Computed values

crystal  functional  remark  valence-band edge of the film above that of the substrate [eV]  conduction-band edge of the film above that of the substrate [eV]
tetragonal CdGeAs2(110)/tetragonal AgGaSe2(110) junction  r²SCAN+rVV10 with HSE06 band edges  not checked against measurements  0.66  -0.27
tetragonal CuGaTe2(110)/tetragonal ZnSnAs2(110) junction  HSE06  not checked against measurements  0.17  0.71